First-principles data

formula	symmetry	case	functional	remark	specific surface energy [J/m²]
CaAgAs	Pnma	(201) surface	DFT-r2SCAN	-	0.9
alpha-Na2PtO3	C2/c	(11-3) surface	DFT-r2SCAN	may be polar	1.5